crystal, symmetry, case, functional, remark, result
C, "Fd3̄m, #227", "zinc interstitial defect, using elemental reference phases for the atomic chemical potentials", HSE06, a lower state may be missing; not checked against measurements, formation energy with Fermi level in mid gap 18.96 eV; most stable charge with Fermi level in mid gap 0.00 e; formation energy with Fermi level at valence band top (charge +2) 16.04 eV; formation energy with Fermi level at valence band top (charge 0) 18.96 eV; formation energy with Fermi level at valence band top (charge -2) 26.53 eV
AlAs₈Ga₇, "F4̄3m, #216", "silicon incorporated on the arsenic sublattice, ordered alloy, 16e, Ga×4 at 2.46 Å on average, atoms exchanged with elemental reservoirs", rev-vdW-DF2 with HSE06 band edges, not checked against measurements, formation energy with Fermi level in mid gap 1.00 eV; most stable charge with Fermi level in mid gap -1 e
MgSe₂Zn, "P4̄m2, #115", "tellurium incorporated on the selenium sublattice, ordered alloy, elemental reference states for all atomic chemical potentials", r2SCAN+rVV10 with HSE06 band edges, not checked against measurements, formation energy with Fermi level in mid gap 0.87 eV; most stable charge with Fermi level in mid gap 0.00 e
GaAl7N8, Cm, "Bi on Al's site, an ordered alloy, on the 4b site with 4 N neighbours at a mean 1.89 Å, with the pure elements as reservoirs", HSE06, not checked against measurements, formation energy with Fermi level in mid gap 7.75 eV; most stable charge with Fermi level in mid gap 0.00 e; formation energy with Fermi level at valence band top (charge +2) 3.30 eV; formation energy with Fermi level at valence band top (charge +1) 5.18 eV; formation energy with Fermi level at valence band top (charge 0) 7.75 eV; formation energy with Fermi level at valence band top (charge -1) 12.47 eV
CN₄Si₂, "Aea2, #41", "niobium incorporated on the silicon sublattice, using elemental reference phases for the atomic chemical potentials", HSE06, a hybrid suits this metal reservoir poorly; not checked against measurements, formation energy with Fermi level in mid gap 2.30 eV; most stable charge with Fermi level in mid gap 0.00 e; formation energy with Fermi level at valence band top (charge +1) -0.35 eV; formation energy with Fermi level at valence band top (charge 0) 2.30 eV; formation energy with Fermi level at valence band top (charge -1) 6.35 eV; formation energy with Fermi level at valence band top (charge -2) 11.44 eV
BiSbTe3, P2/m, "La on Sb's site, an ordered alloy, with the pure elements as reservoirs", rev-vdW-DF2 with HSE06 band edges, an unsure finite-size correction; not checked against measurements, formation energy with Fermi level in mid gap -3.13 eV; most stable charge with Fermi level in mid gap 0.00 e
Al4Sb3As, P-43m, "interstitial N, an ordered alloy, with the pure elements as reservoirs", HSE06, a lower state may be missing; not checked against measurements, formation energy with Fermi level in mid gap 1.56 eV; most stable charge with Fermi level in mid gap 0.00 e; formation energy with Fermi level at valence band top (charge +1) 1.35 eV; formation energy with Fermi level at valence band top (charge 0) 1.56 eV; formation energy with Fermi level at valence band top (charge -1) 2.45 eV; formation energy with Fermi level at valence band top (charge -3) 4.53 eV
HfO₄Zr, "Cmmm, #65", "cerium incorporated on the hafnium sublattice, using elemental reference phases for the atomic chemical potentials", r2SCAN with HSE06 band edges, not checked against measurements, formation energy with Fermi level in mid gap 0.98 eV; most stable charge with Fermi level in mid gap 0.00 e
cubic Sc2O3, Ia-3, "Ce on Sc's site, on the 8a site with 6 O neighbours at a mean 2.12 Å, with the pure elements as reservoirs", HSE06, a hybrid suits this metal reservoir poorly; not checked against measurements, formation energy with Fermi level in mid gap 0.34 eV; most stable charge with Fermi level in mid gap 1 e; formation energy with Fermi level at valence band top (charge +1) -2.52 eV; formation energy with Fermi level at valence band top (charge 0) 0.82 eV
rhombohedral BaO₃Ti, -, "manganese incorporated on the titanium sublattice, using elemental reference phases for the atomic chemical potentials", HSE06, a hybrid suits this metal reservoir poorly; not checked against measurements, formation energy with Fermi level in mid gap 4.56 eV; most stable charge with Fermi level in mid gap -1 e; formation energy with Fermi level at valence band top (charge +2) 3.73 eV; formation energy with Fermi level at valence band top (charge +1) 4.18 eV; formation energy with Fermi level at valence band top (charge 0) 4.80 eV; formation energy with Fermi level at valence band top (charge -1) 6.64 eV
ZrSiO4, I41/amd, "interstitial Pt, with the pure elements as reservoirs", r2SCAN with HSE06 band edges, a lower state may be missing; not checked against measurements, formation energy with Fermi level in mid gap 6.26 eV; most stable charge with Fermi level in mid gap 0.00 e
CdTe, -, "gadolinium incorporated on the cadmium sublattice, using elemental reference phases for the atomic chemical potentials", rev-vdW-DF2 with HSE06 band edges, the guest's 4f shell is frozen; not checked against measurements, formation energy with Fermi level in mid gap -1.48 eV; most stable charge with Fermi level in mid gap 1 e
tetragonal F₂Mg, -, "gold interstitial defect, using elemental reference phases for the atomic chemical potentials", r2SCAN with HSE06 band edges, a lower state may be missing; not checked against measurements, formation energy with Fermi level in mid gap 5.99 eV; most stable charge with Fermi level in mid gap 1 e
Al₈As₇Sb, "F4̄3m, #216", "chlorine interstitial defect, ordered alloy, elemental reference states for all atomic chemical potentials", HSE06, a lower state may be missing; not checked against measurements, formation energy with Fermi level in mid gap 1.06 eV; most stable charge with Fermi level in mid gap -1 e; formation energy with Fermi level at valence band top (charge +1) 0.54 eV; formation energy with Fermi level at valence band top (charge -1) 1.89 eV
luzonite AlAs₄Ga₃, "P4̄3m, #215", "fluorine interstitial defect, ordered alloy, elemental reference states for all atomic chemical potentials", HSE06, a lower state may be missing; not checked against measurements, formation energy with Fermi level in mid gap -2.51 eV; most stable charge with Fermi level in mid gap -1 e; formation energy with Fermi level at valence band top (charge +1) -2.19 eV; formation energy with Fermi level at valence band top (charge -1) -1.68 eV
alpha-Ga₂O₃, -, "cerium incorporated on the gallium sublattice, using elemental reference phases for the atomic chemical potentials", HSE06, a hybrid suits this metal reservoir poorly; not checked against measurements, formation energy with Fermi level in mid gap -3.61 eV; most stable charge with Fermi level in mid gap 1 e; formation energy with Fermi level at valence band top (charge +2) -6.12 eV; formation energy with Fermi level at valence band top (charge +1) -5.92 eV; formation energy with Fermi level at valence band top (charge 0) -2.48 eV